DFT results

We ran r²SCAN ΔSCF on a Ga dopant on an Al site neighboring a missing O atom (Ga_Al–v_O) in corundum (aluminium oxide) (charge -2, atom: Al with 5 O at 1.87 to 2.11 Å and 1 Ga at 2.33 Å, 2.3 Å from the defect) (remark: such values missed their lab check, which had only other elements) and found that its ΔEB(Al 2p) relative to the perfect crystal is -2.64 eV, its Al 2p initial-state CLS vs. defect-free bulk is -2.00 eV and its ΔEB(Al 2p) due to final-state effects (vs. the pristine host) is -0.64 eV.